At the r²SCAN+rVV10 level, Ge3Mn5 in P6_3/mcm shows a magnetic-moment-induced volume change ΔV/V of 16.64 % and a ΣM of 3.28 %.
At the r2SCAN level, Br2Yb in Fm-3m shows an E_f of -2.10 eV/atom.
At the r²SCAN's bands fitted to HSE06's (with spin-orbit coupling) level, RhTe6Br3 in R-3c shows an Eg of the adopted band structure in HSE06 with spin-orbit interaction of 1.38 eV.
At the r2SCAN level, MgOSc2 in P6_3/mmc shows a bulk elastic modulus of 83 GPa.